Formula; System; Theory; Remark; Axial ⁴⁷Ti hyperfine coupling b (A∥ = a + 2b) [MHz]
rutile titanium(IV) oxide; defect pair of a Ga dopant on a Ti site and an O monovacancy, charge 0, spin 1/2, about C1 symmetry, nucleus: Ti with 6 O at 2.00 to 2.02 Å, with the most spin; PBEsol on HSE06 geometries; "hardly checked against measurements for such a metal; the defect's images may have set the spin's place; the orbital term is left out, and may be large"; 6.43